Calculated properties

## orthorhombic BaGeS2 [Pmc21]
r²SCAN+rVV10 results
average volume per atom: 26 Å³ per atom

## trigonal YCrSeO6 [P-31c]
r²SCAN+U results
electron density-of-states effective mass: 3.1 mₑ
effective density of states for electrons at T = 300 K: 1.4e+20 cm^-3
E(next same-spin CB) − E(lowest CB): 0.00 eV
hole effective mass: 5.0 mₑ
mh* (DOS): 5.6 mₑ
VB effective density of states at 300 K: 3.4e+20 cm^-3

## orthorhombic AlPSe4 [P222]
HSE06 hybrid DFT results
calculated band gap Eg: 2.5 eV

## tetragonal NiAlIO6 [P42nm]
r2SCAN meta-GGA results
bulk modulus B: 201 GPa

## trigonal Sr3P2S8 [P-3m1]
r2SCAN meta-GGA results
average Bader charge of Sr: 1.61 e
average Bader charge of P: 1.82 e
average Bader charge of S: -1.06 e

## Ca8Pt2Ga [C2/m]
r2SCAN meta-GGA results
minimum Ca–Pt interatomic distance: 2.97 Å
minimum Ca–Ga interatomic distance: 3.18 Å

## HfFeGe [P-62m]
r2SCAN meta-GGA results
minimum Fe–Ge interatomic distance: 2.46 Å
minimum Hf–Ge interatomic distance: 2.71 Å

## rhombohedral YbCuAl2 [R-3m]
r2SCAN meta-GGA results
Yb 5d orbital occupancy per atom: 2.0
Yb 5d-band center vs. EF (occupied states): -2.86 eV
Yb 4f orbital occupancy per atom: 13.7
Yb 4f-band center vs. EF (occupied states): -0.37 eV
Cu 3d orbital occupancy per atom: 9.7
Cu 3d-band center vs. EF (occupied states): -3.57 eV

## trigonal CsAgPbF6 [P312]
r2SCAN meta-GGA results
average Bader charge of Cs: 0.96 e
average Bader charge of Ag: 0.80 e
average Bader charge of Pb: 2.48 e
average Bader charge of F: -0.71 e

## tetragonal BaMg2Ga [P4/nmm]
r2SCAN meta-GGA results
zz component of the Ba electric-field-gradient tensor in its principal axis system: 7.69 ×10²¹ V/m²
ηQ(Ba): 0.00
Ba quadrupolar coupling constant CQ (absolute value): 43.9 MHz
highest Ba NQR frequency: 21.9 MHz
zz component of the Ga electric-field-gradient tensor in its principal axis system: 2.03 ×10²¹ V/m²
ηQ(Ga): 0.00

## NbCrB4 [Immm]
r2SCAN meta-GGA results
absorption cross section per unit volume of a small sphere in water from 400 to 700 nm: 16 μm²/μm³
absorption cross section per unit volume of a small sphere in water from 700 to 1350 nm: 3.8 μm²/μm³

## Mn2NiAl [F-43m]
r2SCAN meta-GGA results
Mn 3d orbital occupancy per atom: 5.6
Mn 3d-band center vs. EF (occupied states): -3.24 eV
Ni 3d orbital occupancy per atom: 8.9
Ni 3d-band center vs. EF (occupied states): -2.16 eV
Al 3p orbital occupancy per atom: 2.9
Al 3p-band center vs. EF (occupied states): -3.60 eV